beta-Ga₂O₃ in C2/m, #12, defect pair of an O-site vacancy and a C-for-O substitution, at O sites with 3 Ga neighbors (average 1.91 Å) and 4 Ga neighbors (average 2.01 Å), spin moment 0 μB in the 0 charge state and 1 μB in the -1 charge state | HSE06 hybrid DFT (remark: one charge is never the lowest (negative U); one vibration describes it poorly; such barriers missed their lab check, and real ones can be far lower) | ΔEb for electron capture, q = 0 (classical, from potential energy curves along the configuration coordinate) 0.54 eV